SrZn₄Pd [P-6m2] by HSE06 -> E_f -0.40 eV/atom
Sr₂IrPtCN [F222] by MACE-MPA-0 (machine-learned potential) -> E_f -0.43 eV/atom